Simulation summary

| Formula | System | Functional | Remark | Intrinsic-atomic-orbital (IAO) charge of O (ground state) [e] |
|---|---|---|---|---|
| SiO2-covered Si(111) | O atom (bonded to 2 Si at 1.62 to 1.64 Å with an angle of 120°; 1.6 Å from the defect's centre; 4.4 Å into the amorphous SiO2 from the interface) at a Si dangling bond (backed by three O) (charge 0; spin moment 1 μB; 4.8 Å into the amorphous SiO2 from the interface) in a stack | hybrid DFT (HSE06) | one small model of the interface | -0.92 |
| HfO2/nitrided SiO2 on Si(001) | O atom (bonded to 2 Si at 1.65 to 1.71 Å with an angle of 142°; 2.9 Å from the defect's centre; 1.2 Å into the amorphous SiO2 from the Si/SiO2 interface at the channel's upper face) at a Si dangling bond (backed by three Si) (charge 0; spin moment 1 μB; 1.1 Å into the Si from the Si/SiO2 interface at the channel's upper face) in a stack | hybrid DFT (HSE06) | one small model of the interface | -0.89 |